| Compound | Theory | Remark | Log10 of the doping limit per cm³ |
|---|---|---|---|
| Ge, doped with 10^20.45 cm⁻³ Ga, grown at 600 °C with 10^−4 bar of hydrogen, annealed at 600 °C | r2SCAN | in holes, at the solubility limit | 20.75 |
| SnS, doped with 10^20.2 cm⁻³ Na, grown at 700 °C with anion share 1 | HSE (33% exact exchange) defect energies in mass action | in holes, at the solubility limit | 20.23 |